{"formula": "4H-SiC", "sg": "P63mc", "case": "Mg on Si's site next to Ti on Si's site, in its lowest form at each charge", "xc": "hybrid DFT (HSE06)", "remark": "not checked against measurements", "relaxation volume at charge -1, Fermi level at the top of the valence band [Å3]": 12.9, "ΔV_rel (q = -1, EF = EC) [Å3]": 12.5, "sensitivity of the defect formation energy to biaxial tensile strain in the (001) plane, charge state -1, electron chemical potential at the VBM [meV/%]": -305, "rate of change of the formation energy with uniaxial-stress tensile strain along [100], q = -1, Fermi energy at the valence band edge, lowest value over orientations [meV/%]": -167, "upper limit over orientations of the formation energy vs. tensile strain slope, uniaxial stress along [100], charge -1, Fermi energy at the valence band edge [meV/%]": -86}
{"formula": "H interstitial in amorphous In-Si-Zn-O (In:Si:Zn = 3:1:2)", "xc": "DFT (r2SCAN)", "remark": "a learned potential made the glass; not checked against measurements; the RPA puts such levels lower in energy; some of its traps are shallow in r2SCAN, and may ionise in a larger cell", "sample-to-sample standard deviation of the +1/-1 charge-state transition level, between the ground-state sites of each charge [eV]": 0.17}
{"formula": "a-Ga-Zn-O (cation ratio Ga:Zn = 5:1)", "case": "O atom (neighbours Ga at 1.82 Å (which has 4 O), Ga at 1.86 Å (3 O), Zn at 1.95 Å (3 O); 2.93 Å from the defect) at an O vacancy (charge 0; the missing O was bonded to 3 Ga; nearest metals Ga at 1.4 Å, Ga at 1.6 Å, Ga at 2.6 Å, Ga at 3.3 Å and Ga at 3.3 Å), broadening width 1 eV, energies corrected to reproduce the experimental peak in ZnO", "xc": "r2SCAN with half a core hole", "remark": "such values missed their lab check; a learned potential made the glass; includes a lasting rearrangement of the glass", "oxygen K-edge photoabsorption onset (defined by σ reaching 0.25 Mb) [eV]": 532.78, "spectral centroid Ec of the oxygen K-edge absorption in the range 528 to 548 eV [eV]": 539.28, "oxygen K-edge absorption peak energy (1st of 3 peaks) [eV]": 534.7, "position of the 2nd of 3 oxygen K-edge absorption peaks [eV]": 538.0, "energy of the 3rd of 3 absorption maxima at the oxygen K edge [eV]": 541.2}
{"formula": "SiMe2Cl2 adsorbed on bare monoclinic HfO2(-111)", "case": "molecular adsorbate, areal density 0.76 nm⁻²", "xc": "HSE06-D3//r2SCAN+rVV10", "remark": "not checked against measurements; at best metastable, as a reacted form is lower in r2SCAN+rVV10", "adsorption energy, defined as E(adsorbate/surface) − E(surface) − E(free adsorbate) [eV]": -1.02}
{"formula": "GaAs", "sg": "F-43m", "case": "Ga vacancy at the As core of the perfect 60° dislocation, Burgers vector 1/2⟨110⟩, line along ⟨110⟩, glide plane (111), core structure: glide set, with a 5/7 ring and a single period, one defect per 16.0 Å of line", "xc": "HSE06 on r2SCAN geometries", "remark": "not checked against measurements; includes the potential of a charged line, which depends on the cell", "Fermi level above the bulk VBM at which the defect at the core changes between charge states +1 and -1 [eV]": 0.73}
{"formula": "a-In-Ga-O (cation ratio In:Ga = 1:5)", "case": "O atom (bonded to 3 Ga; 2.99 Å from the defect) (the lower in shift of 2 such) at an O vacancy holding one H (charge +1; as H on metal; the missing O was bonded to 1 In and 2 Ga; nearest metals Ga at 2.0 Å, In at 2.1 Å, Ga at 3.0 Å, Ga at 3.1 Å and Ga at 3.6 Å)", "xc": "DFT (r2SCAN)", "remark": "not checked against measurements; a learned potential made the glass; without the cell's charged background, about 0.2 eV higher per unit of positive charge; with the core hole its sign may differ", "O 1s binding energy shift without final-state effects, relative to the O average in the defect-free film [eV]": 0.59, "O 1s binding energy shift without final-state effects, relative to the same atom in the absence of the defect [eV]": 0.07}
{"formula": "post-reaction complex of the ligand exchange InH2F + BH3 → InH3 + BH2F in the gas phase", "case": "in the singlet electronic state", "xc": "ωB97X-D3(BJ)", "In-F internuclear distance for the bond broken in going from reactants to products [Å]": 2.19, "Mayer bond order of the In–F bond broken in the reaction": 0.30, "B-H internuclear distance for the bond broken in going from reactants to products [Å]": 1.33, "Mayer bond order of the B–H bond broken in the reaction": 0.61, "In-H internuclear distance for the bond formed in going from reactants to products [Å]": 1.93, "In–H Mayer BO (bond made in the reaction)": 0.36}
{"formula": "CH3C5H5* → CH3C5H4* + H* on Ir(100)", "case": "MeCpH: 1-methylcyclopentadiene", "xc": "harmonic transition-state theory on r2SCAN+rVV10//rev-vdW-DF2", "remark": "the same calculation in rev-vdW-DF2 missed its lab check on barriers", "base-10 logarithm of the forward reaction rate constant in s⁻¹ at 200 °C": 11.7, "base-10 logarithm of the forward reaction rate constant in s⁻¹ at 300 °C": 12.1, "base-10 logarithm of the forward reaction rate constant in s⁻¹ at 400 °C": 12.3, "common logarithm of the rate constant of the back reaction in s⁻¹ per site, at 300 °C and unit coverages": 2.9, "log10 of the probability of reaction per surface impingement from the gas at 300 °C": 0.0}
{"formula": "the aqueous oxidation of the Si-H bond of Si(SiH3)F2-H (a cluster model of silicon) by HO2⁻", "case": "3 further explicit waters, etchant at 1 mol/L, multistep oxidation", "xc": "DLPNO-CCSD(T)/CBS//B3LYP-D4 plus ωB97M-V/SMD solvation", "remark": "this method missed its lab check", "Δ‡G at 25 °C (greatest increase from the reactants or any preceding local minimum) [kJ/mol]": 62.2, "log10 of the pseudo-first-order Eyring rate constant per bond in s⁻¹ at 25 °C and 1 mol/L etchant": 1.9}
{"formula": "bare Ta(110) surface", "case": "surface Ta atom (bonded to 10 Ta, and to Cl and Si of the adsorbate; 0.1 Å above the adsorbate-free surface's top heavy atom) beside reacted Si2Cl6 (split into ClSi (on Ta), 5 × Cl (on Ta) and Si (on Ta)), adsorbed at an areal density of 0.81/nm²", "xc": "r2SCAN+rVV10", "remark": "other products may be lower", "shortest Ta–Ta bond [Å]": 2.80, "longest Ta–Ta bond length [Å]": 3.35, "length of the Ta-Cl bond to the adsorbed species [Å]": 2.59, "length of the Ta-Si bond to the adsorbed species [Å]": 2.77}
{"formula": "P at the Σ9 symmetric tilt GB in bcc W with boundary plane (114) and tilt axis [1-10]", "case": "at interstitial sites, 2.35 atoms nm⁻² of solute", "xc": "DFT (r2SCAN)", "minimum P-W internuclear distance [Å]": 2.38, "Bader charge qB of the P impurity [e]": -1.11, "grain boundary expansion relative to the clean boundary, measured along the boundary normal [Å]": 0.22}
{"formula": "SiN(CH2CH(CH3)(O))(CH3)2/Ni(111)", "xc": "r2SCAN+rVV10//rev-vdW-DF2", "remark": "the same calculation in rev-vdW-DF2 missed its lab check", "formation energy w.r.t. CH4(g), H2O(g), NH3(g), SiH4(g) and H2(g) [eV]": 2.82}